DFT results

According to RPBE//r²SCAN+rVV10, the reaction H(surface) + 1/2 F2(g) → F(surface) + 1/2 H2(g) on H-terminated Ge(111) (one H per top Ge atom) with 7.2 H per nm² replaced by F (1.25 nm² cell) (remark: r2SCAN+rVV10 missed its lab check on metals) has a mean energy change of the reaction on going from zero to this coverage of -2.88 eV. According to RPBE//rev-vdW-DF2, the elementary step HCOOH* → HCO* + OH* over Mo(321) at a (Cp) precoverage of 2.4 per nm² (1.67 nm² cell) (remark: the layer rearranges into a lower form than its reference; the layer has a lower arrangement that the search missed) has an activation energy of the reverse reaction from the separately adsorbed products of 1.79 eV. According to rev-vdW-DF2, the reaction CHCCCHCCHO* → CHCCCHCCO* + H* on Ir(100) has a breaking C-H bond distance at the TS of 1.45 Å, an absolute value of the transition-state imaginary frequency, frozen slab of 183 1/cm, a transition-state net Bader charge of the adsorbate of -0.74 e and a zero-point energy contribution to the forward activation barrier of -0.18 eV. According to r²SCAN+rVV10, BCl3 on θ = 0.25 ML O (fcc hollows, 2×2) on Pt(111) (coverage 0.94 per nm², intact) (remark: partly dissociated, with a bond stretched by over 18%; a bond of the surface opens) has a Bader charge on the adsorbate (net, positive for electron loss) of 0.55 e and a Φ(with adsorbate) − Φ(without adsorbate) of 0.44 eV. According to r2SCAN, a Zn atom (bonded to 4 O; 2.81 Å from the defect) at interstitial H (charge -1; as H on metal; nearest metals Zn at 1.6 Å, Zn at 1.7 Å, In at 2.8 Å, Zn at 2.8 Å and Zn at 3.3 Å) in amorphous In-Zn mixed oxide with a molar In-to-Zn ratio of 1:2 (remark: not checked against measurements; a learned potential made the glass; usually not the lowest form at this charge; without the cell's charged background, about 0.2 eV higher per unit of positive charge; with the core hole its sign may differ) has an initial-state zinc 1s core-electron binding energy minus its mean value in the film without defects of 0.06 eV and a defect-induced initial-state shift in the Zn 1s binding energy of the same atom of -0.01 eV. According to scalar-relativistic PBE0, an isolated neutral Lu–Ta atom pair (lowest electronic state found, relative to the separate atoms) (remark: not checked against measurements) has a potential energy of interaction with the atoms 0.4 Å apart of 9849.9 eV, a potential energy of interaction with the atoms 0.45 Å apart of 6839.3 eV, a potential energy of interaction with the atoms 0.5 Å apart of 4833.1 eV, a potential energy of interaction with the atoms 0.6 Å apart of 2473.4 eV, a potential energy of interaction with the atoms 0.7 Å apart of 1318.9 eV and a potential energy of interaction with the atoms 0.8 Å apart of 742.7 eV. According to LAK on r²SCAN geometries, Zn2SnO4 (P4122) with Ce on 3.12% of the Zn sites (7.7×10²⁰ cm⁻³) (periodic array of neutral dopants, site beside 4 O, at the undoped r2SCAN lattice, no spin-orbit coupling) (remark: the same calculation in HSE06 missed its lab check; the relaxation didn't fully converge) has a calculated energy gap change of the dopant-free host with an equal number of excess electrons in a homogeneous neutralizing background of -0.004 eV, a shift of the absorption edge to higher energy in the dopant-free host with the same number of extra electrons in jellium of 0.940 eV, an optical mass of the pristine host at the same free-electron density with compensating jellium of 0.399 m_e and a Drude plasma frequency of the pristine host with the same electron concentration and a uniform compensating background of 1.63 eV. At the r2SCAN level, a Zn atom (bonded to 5 O; 3.66 Å from the defect) at an O vacancy (charge 0; the missing O was bonded to 1 In and 3 Zn; nearest metals In at 2.1 Å, Zn at 2.2 Å, Zn at 2.5 Å, Zn at 2.7 Å and Zn at 3.1 Å) in amorphous In-Zn mixed oxide with a molar In-to-Zn ratio of 1:5 (remark: such values missed their lab check; a learned potential made the glass; it may ionize in a larger cell) shows a ⁶⁷Zn NMR quadrupolar coupling parameter C_Q of -21.1 MHz and an asymmetry parameter η of the electric field gradient tensor of 0.59.